Simulation summary

Within transition-state theory on r²SCAN+rVV10, tricarbonyl(trimethylenemethane)ruthenium adsorbed on a full inhibitor layer of butanethiol (bound by BuSH → C4H9S* + H*; 0.8 per nm²) on bare amorphous HfO2 (1.19 nm² cell) (remark: not checked against measurements; one patch of a glass that a learned potential made; with estimated vibrations) is found to have an Arrhenius E_a for molecular desorption at 250 °C of 1.12 eV, a log10 of the pre-exponential factor for molecular desorption in s⁻¹ at 250 °C of 17.0, a common logarithm of k_des in s⁻¹ for the molecularly adsorbed species leaving intact at 150 °C of 3.7, a common logarithm of k_des in s⁻¹ for the molecularly adsorbed species leaving intact at 250 °C of 6.3 and a common logarithm of k_des in s⁻¹ for the molecularly adsorbed species leaving intact at 350 °C of 8.0.